Calculated properties

Compound; Symmetry; Functional; Remark; Result
rock-salt stannous selenide; -; r2SCAN+rVV10; -; "ε2^inter(0.5 eV) 21; ε2^inter(0.75 eV) 18; ε2^inter(1 eV) 21; ε2^inter(1.25 eV) 25; ε2^inter(1.5 eV) 30; ε2^inter(2 eV) 41"
Mg7Ag2Zn2; #44; DFT-r2SCAN; -; "electric field gradient Vzz at Ag 1.32 ×10²¹ V/m²; quadrupole asymmetry parameter for silver 0.35"
MgGeP2; I-42d; DFT-r2SCAN; -; "electron effective mass in the ab plane 0.45 mₑ; electron effective mass me* along the c direction 0.40 mₑ"
TmNiB4; #55; DFT-r2SCAN; 4f levels left out; calculated band gap Eg 0.00 eV
PdP4F12; #217; DFT-r2SCAN; -; non-SOC r2SCAN band gap 5.07 eV
Mn2FeRh; #119; DFT-r2SCAN; -; "ε2^inter(3 eV) 23; ε2^inter(5 eV) 7.2"
Mn2SnF6; P-31m; r2SCAN+U; -; "K/G 3.35; vl 4.69 km s⁻¹; transverse speed of sound 2.17 km s⁻¹; Debye-averaged speed of sound 2.44 km s⁻¹; T_Debye 294 K; minimum lattice contribution to the thermal conductivity 0.82 W/(m·K)"
YMg16Al12; #217; DFT-r2SCAN; -; DOS at the Fermi level 0.39 per eV per atom
Rb3AgMo2O8; P-3m1; r2SCAN shifted to the HSE06 gap; -; "E_onset (direct absorption, α = 1/μm) 5.07 eV; calculated absorption threshold measured from the band-gap energy 0.05 eV; E_onset (direct absorption, α = 10/μm) 5.16 eV; coefficient of direct absorption for 589 nm light 0.00 per μm; η_max of an ideal 0.5 μm thick solar cell (direct transitions only) 0.0 %"
Gd4Cr4O11; P1; DFT-HSE06; -; "size of the largest magnetic moment inside any gadolinium atomic sphere 6.88 μB; size of the largest magnetic moment inside any chromium atomic sphere 2.68 μB"
SrBi; #12; r2SCAN+rVV10; -; "ε2^inter(0.5 eV) 4.9; ε2^inter(0.75 eV) 4.6; ε2^inter(1 eV) 5.9; ε2^inter(1.25 eV) 6.1; ε2^inter(1.5 eV) 5.5; ε2^inter(2 eV) 11"
GaZr6N4; Cmcm; DFT-r2SCAN; -; "single-crystal elastic constant C11 302 GPa; single-crystal elastic constant C12 140 GPa; single-crystal elastic constant C13 137 GPa; single-crystal elastic constant C22 310 GPa; single-crystal elastic constant C23 129 GPa; single-crystal elastic constant C33 321 GPa"
Tb4Sb3; I-43d; r2SCAN+rVV10; -; N(EF) with SOC 0.95 per eV per atom
C14H9Cl2NO; #4; r2SCAN+rVV10; -; "magnitude of CQ(N) 4.27 MHz; highest N NQR frequency 3.39 MHz"
Sc5SbAs4; I4/m; DFT-r2SCAN; -; "ε2^inter(0.5 eV) 3.9; ε2^inter(0.75 eV) 1.4; ε2^inter(1 eV) 9.2; ε2^inter(1.25 eV) 15; ε2^inter(1.5 eV) 16; ε2^inter(2 eV) 15"
C9H24Al2N2; #13; r2SCAN+rVV10; -; volume 8.5 Å3/atom
LaNiCuIn2; #129; DFT-r2SCAN; -; "free-carrier plasma energy without interband screening 4.52 eV; minimum principal-axis bare plasma energy ħω_p,min 3.65 eV; lowest plasmon excitation energy 11.75 eV; localized surface plasmon resonance quality factor −ε1/ε2 at 633 nm 0.23; solar absorptance of an opaque sample 40 %; daylight transmission at 10 nm thickness 31 %"
TaSbO4; Cmc21; r2SCAN shifted to the HSE06 gap; -; "E_onset (direct absorption, α = 1/μm) 4.22 eV; calculated absorption threshold measured from the band-gap energy 0.31 eV; E_onset (direct absorption, α = 10/μm) 4.51 eV; coefficient of direct absorption for 589 nm light 0.00 per μm; η_max of an ideal 0.5 μm thick solar cell (direct transitions only) 0.0 %"
NaCeP4O12; #14; r2SCAN+U; -; "per-atom electron population of the occupied O(2p) states 4.8; VBM-referenced center of mass of the occupied O 2p partial DOS -5.35 eV"
Ca2MgZn3In4; #115; DFT-r2SCAN; -; "volume-normalised absorption cross-section of a small spherical particle in water over 400–700 nm 14 μm²/μm³; volume-normalised absorption cross-section of a small spherical particle in water over 700–1350 nm 5.6 μm²/μm³"
In6Sn; R-3; DFT-r2SCAN; -; "perceptual lightness L* 94; a* 0.00; b* (CIELAB color) -1; CIELAB chroma C* 1"
Rb2PdBr4Cl2; #139; r2SCAN+rVV10; -; "electric field gradient Vzz at Rb -0.35 ×10²¹ V/m²; quadrupole asymmetry parameter for rubidium 0.00; magnitude of CQ(Rb) 1.13 MHz; highest Rb NQR frequency 0.566 MHz; electric field gradient Vzz at Br 55.9 ×10²¹ V/m²; quadrupole asymmetry parameter for bromine 0.00"
KTaS5; #14; DFT-r2SCAN; -; calculated band gap Eg 1.79 eV
Tl3YBi2Se6; #12; r2SCAN+rVV10 shifted to the HSE06 gap; -; "calculated absorption threshold measured from the band-gap energy 0.65 eV; E_onset (direct absorption, α = 10/μm) 2.20 eV; coefficient of direct absorption for 589 nm light 7.6 per μm; η_max of an ideal 0.5 μm thick solar cell (direct transitions only) 15.1 %"